DFT results

At the r²SCAN level, chalcopyrite copper aluminum disulfide [I-42d, #122] shows a net magnetization of 0.00 μ_B/atom.